With r²SCAN, we obtain for Al3As2Sb [I-4m2] (-4.5% biaxial strain in the (001) plane) a lattice constant a of 3.950 angstrom, a c-axis length of 18.24 angstrom, a crystallographic density D_x of 4.114 g/cc, a mean NN distance of 2.469 angstrom, a shortest Al–neighbor distance in the first coordination shell of 2.444 angstrom and a distance from Al to its farthest first-shell neighbor of 2.592 angstrom.

Calculations on Ba2ZnGe [Fm-3m] with MS2 yield a DOS within ~0.2 eV of E_F of 0.127 states/eV per atom.

With LDA, we obtain for GePb5C2 [Pmm2] a volume per atom of 24.7 Å3/atom.

With r²SCAN, we obtain for Ca3Cd2Cu2As4 [P-3m1] a calculated band-gap energy of 0.53 eV.

Calculations on WPtAu [P4/nmm] with HSE yield a formation energy per atom of -0.13 eV/atom.

With GGA-PBEsol, we obtain for HfSi2C3 [Pmm2] (remark: doubtful: the gap is so narrow that the bands may be inverted) a directional harmonic mean hole mass ⟨1/m_h*⟩⁻¹ of 1.275 m_e.

With HSE, we obtain for MgAg4Sn [F-43m] (on the lattice of MgCu4Sn) a calculated band-gap energy of 0.00 eV.

Calculations on MnHfH6 [R-3m] with GGA-PBEsol yield a magnetic moment of 0.12 Bohr magnetons per atom.

With PET-MAD-S 1.6 (machine-learned potential), we obtain for Sn4SiGe3 [Pmm2] a lowest zone-centre optic mode frequency (negative when imaginary) of 36.36 cm⁻¹.

With r²SCAN, we obtain for Ga2Al3P3Sb2 [Imm2] (remark: without LO-TO splitting) a highest optical phonon frequency at Γ of 423 cm⁻¹.

Calculations on CH5NO2 [Pc] (at 4 GPa) with HSE06+D3(BJ) yield a calculated band-gap energy of 6.02 eV.

Calculations on InBr [Fm-3m] with GGA-PBEsol yield a birefringence (n_e − n_o) of 0.000.

With GGA-PBEsol, we obtain for InAsO4 [I4_1/a] a static ε_r of 16.7.

Calculations on TiMo2Ru [I4/mmm] (on the lattice of TiTa2Ru) with HSE yield a calculated band-gap energy of 0.00 eV.

Calculations on AgAl [Pmmn] with PET-OMAD-S (machine-learned potential) yield a Voigt–Reuss–Hill shear modulus of 45.48 GPa, a VRH Young's modulus of 118.2 GPa, a Hill-averaged Poisson ratio of 0.300, a longitudinal sound speed in the polycrystalline material of 4.783 km/s, an isotropic aggregate V_S of 2.556 km/s and a θ_D from elastic constants of 336.8 K.

With HSE06+D3(BJ), we obtain for GaS [R-3m] (remark: doubtful: it includes the strain energy of another functional's geometry) a relative energy vs. the R3m polymorph of 6.22 meV atom⁻¹.